First-principles data

We ran RPBE ΔSCF on r2SCAN+rVV10 geometries on a surface Pt atom (bonded to 9 Pt, and to Al of the adsorbate; level with the adsorbate-free surface's top heavy atom; one of 3 alike) beside reacted AlEt3 (split into C2H5Al (on Pt) and 2 × C2H5 (on Pt)) on bare Pt(111) (coverage 0.94 per nm²) (remark: its lab check passed, but had no case like this; other products may be lower) and found that its E_B(Pt 4f7/2) (E_F = 0, calibrated to one experimental line) is 71.07 eV and its platinum 4f7/2 core-electron binding energy shift (ΔCEBE) from the same level in the substrate is 0.01 eV.